DFT results

r2SCAN+rVV10 run on bare RuAl(110), surface Al atom (bonded to 6 Ru and 4 Al, and to Al of the adsorbate; 0.1 Å below the adsorbate-free surface's top heavy atom) beside intact adsorbed AlEt3, coverage 1.00 per nm² finished: shortest Al–Ru bond length = 2.49 Å, longest Al–Ru bond length = 2.62 Å, minimum Al–Al bond length = 2.83 Å, longest Al–Al bond length = 3.00 Å, bond length from surface Al to adsorbate Al = 2.69 Å